Computed values

compound	space group	case	functional	remark	result
diffusion of the interstitial B along the Σ11 (113)[1-10] symmetric tilt grain boundary in fluorite CoSi2	-	-	PBEsol	not checked against measurements; a path might leave an antisite behind	migration barrier Em, [33-2] direction 1.81 eV
nickel monoaluminide	Pm-3m	La diffusing by the vacancy mechanism, substitutional on the Al site, paired with V_Al	optB86b-vdW on r2SCAN geometries	not checked against measurements; activation energies built on it missed their lab check	barrier to long-range 3D migration 2.83 eV; highest saddle-point energy for solute jumps, relative to the most stable solute–vacancy pair 2.83 eV